Simulation summary

Crystal & System & Method & Remark & (0/-1) charge transition level above the VBM of 4H-SiC [eV] & (-1/-2) charge transition level above the VBM of 4H-SiC [eV] \\
\hline
C vacancy near the interface of SiO2 on 4H-SiC(11-20) & distance to interface 2: 5.3 Å, within 4H-SiC, site coordination: 4 Si & HISS & one site in one model; a metastable level in HSE06; the same calculation in HSE06 missed its lab check & 3.24 & 3.19 \\